With r2SCAN+rVV10, we obtain for the 197Au nuclear gamma resonance (NGR) spectrum of EuAu2Cl8 (No. 97) a quadrupole splitting (Au) of -0.10 mm/s, a field gradient Vzz (Au) of -0.92 ×10²¹ V/m² and a field gradient's asymmetry (Au) of 0.68. With GW (G₀W₀@r2SCAN), we obtain for LaMg2TaN4 (Pmn21) a computed least direct gap of 3.90 eV, a computed band gap with spin-orbit coupling of 3.64 eV and a computed least direct gap with spin-orbit coupling of 3.88 eV. Calculations on an indium self-interstitial in corundum-type In2O3 (under the most favorable growth conditions for the defect) with r2SCAN with HSE06 band edges (remark: further charges may be stable) yield a formation energy with Fermi level at valence band top (charge +1) of -0.09 eV. With r2SCAN with HSE06's shift, we obtain for amorphous Ge25Te75 (remark: a learned potential made the glass; this method failed a lab check: Tauc gap, between like materials) a computed Tauc gap of 0.645 eV. Calculations on Ca3PaN4 (No. 13) with HSE06 yield a sizes of the largest moments within atomic spheres (N) of 0.43 μB and a sizes of the largest moments within atomic spheres (Pa) of 0.10 μB. Calculations on Ta4FeRu3 (I4/mmm) with r2SCAN + SOC yield a magnetic anisotropy constant of -0.19 MJ/m³ and a magnetic anisotropy energy of -0.15 meV per magnetic atom. With r2SCAN + SOC, we obtain for Co3FeS8 (No. 148) an orbital moments (spins along c, Co) of 0.028 μB, an orbital moments (spins along a, Co) of 0.033 μB and an orbital moments (spins along a, Fe) of 0.006 μB. With r2SCAN shifted to the HSE06 gap, we obtain for CsAu (Cmcm) a direct absorption at 589 nm of 22 per μm. Calculations on Au3ZrTe4 (No. 215) with r2SCAN+rVV10 yield a field gradient Vzz (Au) of -8.67 ×10²¹ V/m², a field gradient's asymmetry (Au) of 0.00, a quadrupole coupling size (Au) of 115 MHz and a highest NQR line (Au) of 57.3 MHz. Calculations on Pd2AuZn4 (No. 139) with r²SCAN yield a field gradient Vzz (Au) of 16.0 ×10²¹ V/m² and a field gradient's asymmetry (Au) of 0.00. With r²SCAN, we obtain for Y2BiIrO8 (No. 65) a field gradient Vzz (Ir) of -5.91 ×10²¹ V/m², a field gradient's asymmetry (Ir) of 0.40, a quadrupole coupling size (Ir) of 117 MHz and a highest NQR line (Ir) of 59.8 MHz. Calculations on Cs2AcPu3O12 (No. 2) with r²SCAN yield an energy above hull of 0.0 meV/atom, a cohesive energy of 5.46 eV/atom, a density of 7.38 g/cm³ and a formation energy with spin-orbit coupling of -2.836 eV/atom. With r²SCAN, we obtain for Bi0.63Nb0.25Al0.12O1.75 glass (remark: a learned potential made the glass) a static dielectric constant of 26.882. With r2SCAN with HSE06 band edges, we obtain for interstitial Lu in Lu3ScO6 (R-3) (in the growth that favours it most) a formation energy with Fermi level in mid gap of 0.18 eV. Calculations on MnNiSb2 (No. 164) with r2SCAN + SOC yield an orbital moments (spins along c, Mn) of 0.022 μB, an orbital moments (spins along c, Sb) of 0.005 μB, an orbital moments (spins along a, Mn) of 0.028 μB and an orbital moments (spins along a, Sb) of 0.006 μB. Calculations on interstitial H next to interstitial O in monoclinic HfO2 (P21/c) with r²SCAN yield a transition level above valence band (+3/+1) of -0.10 eV.